Simulation summary

## GeSi<sub>7</sub> in P-43m
r2SCAN shifted to the HSE06 gap results
n<sub>∞</sub>: 3.36
electronic dielectric constant: 11.3
n(589 nm): 3.79
direct absorption onset at α = 1 μm⁻¹: 2.89 eV
calculated energy difference ΔE (absorption onset minus band gap): 1.92 eV
direct absorption onset at α = 10 μm⁻¹: 3.17 eV

## NaSmMgCl<sub>6</sub> in P-31c
r2SCAN+rVV10 shifted to the HSE06 gap results
n<sub>∞</sub>: 1.71
electronic dielectric constant: 2.92
n(589 nm): 1.73
Δn(λ → ∞): 0.030
double refraction for 589 nm light: 0.032
Abbe number: 43

## NbBO<sub>4</sub> in I-4
r2SCAN shifted to the HSE06 gap results
n<sub>∞</sub>: 1.68
electronic dielectric constant: 2.82
n(589 nm): 1.71
Δn(λ → ∞): 0.000
double refraction for 589 nm light: 0.000
Abbe number: 34

## LaGa2Br5 in C2/c
r2SCAN+rVV10 shifted to the HSE06 gap results
n<sub>∞</sub>: 2.11
electronic dielectric constant: 4.45
n(589 nm): 2.22
Δn(λ → ∞): 0.068
double refraction for 589 nm light: 0.118
Abbe number: 12

## BSF in Amm2
r2SCAN+rVV10 shifted to the HSE06 gap results
n<sub>∞</sub>: 1.85
electronic dielectric constant: 3.42
n(589 nm): 1.91
Δn(λ → ∞): 0.596
double refraction for 589 nm light: 0.711
direct absorption onset at α = 1 μm⁻¹: 3.97 eV

## Ba2La2Cu2Ti2O11 in P4/mmm
r2SCAN shifted to the HSE06 gap results
n<sub>∞</sub>: 2.25
electronic dielectric constant: 5.07
n(589 nm): 2.37
Δn(λ → ∞): 0.202
double refraction for 589 nm light: 0.307
Abbe number: 11

## MnNb(PO<sub>4</sub>)<sub>2</sub> in P2<sub>1</sub>/m
r2SCAN+U shifted to the HSE06 gap results
n<sub>∞</sub>: 1.80
electronic dielectric constant: 3.23
n(589 nm): 1.94
Δn(λ → ∞): 0.044
double refraction for 589 nm light: 0.217
direct absorption onset at α = 1 μm⁻¹: 2.13 eV

## Cu<sub>3</sub>In<sub>3</sub>SiSe<sub>8</sub> in P-4
r2SCAN+rVV10 shifted to the HSE06 gap results
n<sub>∞</sub>: 2.81
electronic dielectric constant: 7.88
n(589 nm): 3.15
Δn(λ → ∞): 0.073
double refraction for 589 nm light: 0.038
direct absorption onset at α = 1 μm⁻¹: 1.45 eV

## Hf2WO4(PO4)2 in Pbcn
r2SCAN shifted to the HSE06 gap results
n<sub>∞</sub>: 1.72
electronic dielectric constant: 2.97
n(589 nm): 1.75
Δn(λ → ∞): 0.008
double refraction for 589 nm light: 0.010
Abbe number: 42

## RbEu<sub>3</sub>F<sub>10</sub> in Fm-3m
r2SCAN shifted to the HSE06 gap results
n<sub>∞</sub>: 1.51
electronic dielectric constant: 2.28
n(589 nm): 1.52
Abbe number: 87
direct absorption onset at α = 1 μm⁻¹: 5.12 eV
calculated energy difference ΔE (absorption onset minus band gap): 0.00 eV

## arsenopyrite-type FeAsTe
r2SCAN shifted to the HSE06 gap results
n<sub>∞</sub>: 4.17
electronic dielectric constant: 17.4
n(589 nm): 5.06
Δn(λ → ∞): 0.246
double refraction for 589 nm light: 0.284
direct absorption onset at α = 1 μm⁻¹: 1.71 eV

## RbTl<sub>2</sub>BSe<sub>3</sub> in P2<sub>1</sub>/m
r2SCAN+rVV10 shifted to the HSE06 gap results
n<sub>∞</sub>: 2.63
electronic dielectric constant: 6.92
n(589 nm): 3.05
Δn(λ → ∞): 0.374
double refraction for 589 nm light: 0.770
direct absorption onset at α = 1 μm⁻¹: 2.16 eV

## Sn<sub>2</sub>OF<sub>5</sub> in C2/m
r2SCAN shifted to the HSE06 gap results
n<sub>∞</sub>: 1.67
electronic dielectric constant: 2.80
n(589 nm): 1.71
Δn(λ → ∞): 0.055
double refraction for 589 nm light: 0.066
Abbe number: 24

## RbFeCrF<sub>6</sub> in C2
r2SCAN+U shifted to the HSE06 gap results
n<sub>∞</sub>: 1.46
electronic dielectric constant: 2.12
n(589 nm): 1.47
Δn(λ → ∞): 0.017
double refraction for 589 nm light: 0.020
Abbe number: 57

## Bi<sub>3</sub>ScS<sub>6</sub> in R-3
r2SCAN+rVV10 shifted to the HSE06 gap results
n<sub>∞</sub>: 3.06
electronic dielectric constant: 9.37
n(589 nm): 3.52
Δn(λ → ∞): 0.159
double refraction for 589 nm light: 0.260
direct absorption onset at α = 1 μm⁻¹: 2.57 eV

## CdAt<sub>2</sub> in R-3m
r2SCAN shifted to the HSE06 gap with spin–orbit coupling results
n<sub>∞</sub>: 2.58
electronic dielectric constant: 6.68
n(589 nm): 2.87
Δn(λ → ∞): 0.070
double refraction for 589 nm light: 0.114
direct absorption onset at α = 1 μm⁻¹: 1.59 eV